Computed values

RbWCl₆ (R3̄m), (112̄0) facet, 9.5 Å thick film
functional: r2SCAN+SOC
remark: doubtful: it includes the strain energy of another functional's geometry
E_surf: 0.05 J/m^2

NbMoN (P3m1)
functional: MS-PBEl
average DOS within approximately ±0.4 eV of the Fermi level: 0.638 states/eV per atom

chalcostibite copper antimony disulphide, Pt_Sb, 1 of 8 replaced
functional: HSE06
calculated largest spacing between adjacent energy levels near the Fermi level: 0.390 eV
calculated occupied-unoccupied gap: 0.000 eV
observed: undoped CuSbS2 (Pnma): band gap 1.5 eV (approximate)

CoNi₃ (R3̄m), (101̄0) facet, 5.6 Å thick film
functional: r2SCAN
net magnetization: 1.08 μB per atom

Mg3La3AuIn2 (P31m), neutral La vacancy, 27-atom cell, from the pure elements
functional: r2SCAN+SOC
E_f: 3.22 eV

SbS₂, Te_S (next to 1 Sb) in a sheet, 1 of 20 replaced
functional: MACE-MPA-0 (machine-learned potential)
substitutional energy: 0.33 eV

Co₂PdSi₂ (P4/mbm)
functional: PET-OMat-S (machine-learned potential)
single-crystal elastic constant C44: 72.12 GPa
Poisson's ratio (Hill): 0.306
longitudinal sound velocity vl (polycrystalline): 6.402 km s⁻¹
polycrystalline transverse sound velocity: 3.386 km s⁻¹
ΘD (elastic): 493.9 K

TiNiCuAl (F4̄3m), (110) facet, 4.2 Å thick film
functional: r2SCAN+rVV10
average DOS within approximately ±0.2 eV of the Fermi level: 0.569 states/eV per atom

CrSiTe3 (R-3), sheet, 2 layers
functional: HSE06
net magnetization: 0.60 μB per atom

Cs2Cd2SPo2 (C2/m), (010) surface, 11.8 Å film
functional: HISS
calculated E_gap: 2.34 eV

Fe₄Al₃ (I4/mmm)
functional: MACE-MPA-0 (machine-learned potential)
lowest q = 0 optical phonon frequency ν_opt (minus sign if imaginary): 124.0 1/cm

bcc strontium, (111) facet, 10.8 Å thick film
functional: PBEsol
E_surf: 0.47 J/m^2